First-principles data

compound; space group; case; functional; remark; computed VBM–CBM gap [eV]; measured
Pb3Sn2S2Se3; R3m; +1.5% biaxial strain in the (001) plane; PBE0; doubtful: the step to a band edge, which was taken from another method's bands, may not hold here; 0.68; -
Zn2Cd4Se3Te3; P3m1; -; PBEsol; doubtful: the gap is so narrow that the bands may be crossed or inverted; 0.11; -
Al2MnAg; P4/mmm; -; PBE; -; 0.00; -
2H delafossite AuAlO2; -; -; GW (G0W0 from PBE); -; 1.57; -
GeO2; C222_1; -; PBE+D3(BJ); -; 3.21; GeO2 (rutile, P42/mnm): band gap 4.68 eV
GaIn2As3; Cmcm; at 2 GPa; PBEsol; -; 0.00; -
Cd6SnSe7; I4/mmm; -; HSE06; -; 0.00; -
YAgTi2O6; I-42m; -; PBEsol; -; 1.44; -
L12 PtAu3; -; +1% uniaxial strain along [111]; RPBE; -; 0.00; -
La2ScLuO6; P3m1; -; HSEsol; -; 5.12; -
NbReS4; -; 2D form, +1.6% biaxial strain in its plane; HSE06@PBE; -; 1.40; -
In4NP2Sb; P-4m2; +6.75% shear strain between [001] and [100]; r2SCAN; -; 0.00; -